{"compound": "Rb2PtSb2", "space_group": "Cmcm", "method": "r2SCAN+rVV10", "calculated Eg^dir (with SOC) [eV]": 0.75}
{"compound": "Cs2NiPu3O12", "space_group": "R-3m", "method": "DFT (r2SCAN)", "NV (300 K) [per cm³]": 4.5e+19, "splitting between the top valence band and the next same-spin band [eV]": 0.53, "separation of the valence-band edges of the two spin channels [eV]": 0.39}
{"compound": "BaEuAg2Te2F2", "space_group": "P4mm", "method": "DFT (r2SCAN)", "enthalpy of formation [eV atom⁻¹]": -2.13}
{"compound": "FeGaCl6", "space_group": "Cm", "method": "r2SCAN+U+rVV10", "splitting between the top valence band and the next same-spin band [eV]": 0.00}
{"compound": "Mg2NiZn2", "space_group": "C2/c", "method": "DFT (r2SCAN)", "wavelength of the dip in R(λ) [nm]": 600, "reflectance at the local minimum of the reflection spectrum [%]": 65}
{"compound": "LaCo2B2N", "space_group": "I4/mmm", "method": "DFT (r2SCAN)", "enthalpy of formation [eV atom⁻¹]": -0.69}
{"compound": "Ta5Ni", "space_group": "C2/m", "method": "DFT (r2SCAN)", "remark": "metallic, and in good metals electrons carry most of the heat", "K/μ": 3.20, "P-wave velocity VP [km/s]": 4.30, "sound velocity vT (shear mode) [km/s]": 2.02, "mean sound velocity vm [km/s]": 2.28, "T_Debye [K]": 264, "minimum lattice thermal conductivity [W m⁻¹ K⁻¹]": 0.71}
{"compound": "La2Au3Si3", "space_group": "Pmmn", "method": "DFT (r2SCAN)", "imaginary part of the interband dielectric function at 0.5 eV": 47, "imaginary part of the interband dielectric function at 0.75 eV": 30, "imaginary part of the interband dielectric function at 1 eV": 27, "imaginary part of the interband dielectric function at 1.25 eV": 21, "imaginary part of the interband dielectric function at 1.5 eV": 17, "imaginary part of the interband dielectric function at 2 eV": 18}
{"compound": "Li4AlTcO6", "space_group": "C2", "method": "DFT (r2SCAN)", "Fermi-level density of states [per eV per atom]": 0.039}
{"compound": "ScCo2NiC", "space_group": "P4/mmm", "method": "DFT (r2SCAN)", "site-resolved magnetic moment (Sc) [Bohr magnetons]": -0.22, "site-resolved magnetic moment (Co) [Bohr magnetons]": 1.47, "site-resolved magnetic moment (Ni) [Bohr magnetons]": 0.48, "site-resolved magnetic moment (C) [Bohr magnetons]": 0.12}
{"compound": "PuCuIn5", "space_group": "P4/mmm", "method": "DFT (r2SCAN)", "main component Vzz of the EFG tensor at Cu [×10²¹ V/m²]": -0.86, "(Vxx − Vyy)/Vzz at the Cu site": 0.00, "absolute value of eQV_zz/h at the copper nucleus [MHz]": 4.58, "highest Cu NQR frequency [MHz]": 2.29}
{"compound": "Ca2Ni4GeSb3", "space_group": "P-4m2", "method": "DFT (r2SCAN)", "width of the photon-energy range with hyperbolic dispersion [eV]": 0.00, "mean imaginary dielectric constant ε₂ due to interband transitions at wavelengths of 800 to 2500 nm": 26}
{"compound": "Pd7InBi2Sb2", "space_group": "C2/m", "method": "DFT (r2SCAN)", "imaginary part of the interband dielectric function at 3 eV": 9.2, "imaginary part of the interband dielectric function at 5 eV": 5.5}
{"compound": "magnesium antimonide", "space_group": "R-3c", "method": "r2SCAN+rVV10 shifted to the HSE06 gap", "long-wavelength refractive index": 3.23, "clamped-ion dielectric permittivity ε(∞)": 10.4, "refractive index n (λ = 589 nm)": 4.08, "optical birefringence (λ → ∞)": 0.011, "589 nm birefringence": 0.217, "energy at which direct absorption first reaches 1 per micrometre [eV]": 1.98}
{"compound": "Sc4NiRh", "space_group": "C2/c", "method": "DFT (r2SCAN)", "Sc–Ni nearest-neighbor distance [Å]": 2.63, "Sc–Rh nearest-neighbor distance [Å]": 2.68}
{"compound": "K3Nd(PO4)2", "space_group": "P21/m", "method": "DFT (r2SCAN)", "K/μ": 2.18, "P-wave velocity VP [km/s]": 5.00, "sound velocity vT (shear mode) [km/s]": 2.67, "mean sound velocity vm [km/s]": 2.98, "T_Debye [K]": 365, "minimum lattice thermal conductivity [W m⁻¹ K⁻¹]": 0.97}